[r2SCAN+rVV10] polar o-ZrO2 with 6.25% of the cations replaced by Sr and 3.12% of the O sites left vacant as compensation, in-plane lattice fixed to the polar phase's (001) plane at +2% biaxial strain, most stable orientation of this phase, one Zr30Sr2O62 special quasirandom structure: cell volume divided by the number of cation sites = 35.00 Å^3, average biaxial film stress σf (compressive negative) = 4.3 GPa
[r2SCAN+rVV10] wurtzite GaN alloyed with Mg and Zr at 8.33% and 8.33% of the cation sites, respectively, biaxially strained (+2%) (0001) film, single Ga40Mg4Zr4N48 SQS, coherent polarization reversal through the layered hexagonal phase: volume per cation at the transition state = 22.61 Å^3, c/a ratio at the saddle point = 1.457, calculated band gap (at the transition state) = 1.88 eV
[r2SCAN+rVV10] AlN:Zn,Ti (8.33 and 8.33 cat%, respectively), layered hexagonal structure with the layers fixed flat, pinned to the wurtzite polymorph's (0001) surface mesh, biaxial in-plane strain of -1%, cation disorder from a single Al40Zn4Ti4N48 SQS: cell volume divided by the number of cation sites = 18.88 Å^3, ratio of lattice constants c/a = 1.455, average biaxial film stress σf (compressive negative) = -37.7 GPa
[r2SCAN+rVV10] polar o-HfO2 with 12.5% of the cations replaced by Ho and 3.12% of the O sites left vacant as compensation, zero stress, single Hf28Ho4O62 SQS, homogeneous polarization switching via the tetragonal phase (remark: 4f levels left out): volume per cation at the transition state = 33.71 Å^3, calculated band gap (at the transition state) = 4.49 eV
[r2SCAN+rVV10] cation-deficient rocksalt ZnO with 2.08% Zr and 2.08% compensating vacancies on the cation sublattice, fully relaxed Zn46ZrO48 supercell, one special quasi-random structure: cell volume divided by the number of cation sites = 19.34 Å^3
[r2SCAN+rVV10] zinc blende ZnO with Li on 8.33% of the cation sites and B on 8.33% of the cation sites, stress-free, one quasi-random Zn40Li4B4O48 cell: cell volume divided by the number of cation sites = 22.04 Å^3
[r2SCAN+rVV10] wurtzite ZnO with 25% Be on the cation sublattice, biaxially strained (+1%) (0001) film, single Zn36Be12O48 SQS, coherent polarization reversal through the layered hexagonal phase: volume per cation at the transition state = 20.56 Å^3, c/a ratio at the saddle point = 1.564, calculated band gap (at the transition state) = 2.15 eV
[r2SCAN+rVV10] polar orthorhombic (Pca21) HfO2 with Al on 6.25% of the cation sites and V on 6.25% of the cation sites, stress-free, one quasi-random Hf28Al2V2O64 cell, uniform polarization reversal with oxygen crossing the cation planes, through Pbcm: volume per cation at the transition state = 31.80 Å^3, calculated band gap (at the transition state) = 2.04 eV
[r2SCAN+rVV10] non-polar orthorhombic (Pbcn) ZrO2 with S on 6.25% of the anion sites, σ = 0, Zr32O60S4 supercell: cell volume divided by the number of cation sites = 37.72 Å^3
[r2SCAN+rVV10] layered hexagonal (held flat) GaN with Zn on 8.33% of the cation sites and Hf on 8.33% of the cation sites, clamped to the wurtzite phase's (0001) plane at -2% biaxial strain, one quasi-random Ga40Zn4Hf4N48 cell: cell volume divided by the number of cation sites = 22.58 Å^3, ratio of lattice constants c/a = 1.660, average biaxial film stress σf (compressive negative) = -27.9 GPa
[r2SCAN+rVV10] polar o-HfO2 with 6.25% of the cations replaced by La and 1.56% of the O sites left vacant as compensation, (001) thin film, +2% epitaxial strain, one Hf30La2O63 SQS supercell, lowest unconstrained path found for ferroelectric switching of 32 f.u.: volume per cation at the transition state = 34.76 Å^3, calculated band gap (at the transition state) = 4.13 eV
[r2SCAN+rVV10] antipolar orthorhombic (Pbca) Hf0.25Zr0.75O2 with Ti on 6.25% of the cation sites, stress-free, one quasi-random Zr23Hf7Ti2O64 cell: cell volume divided by the number of cation sites = 33.11 Å^3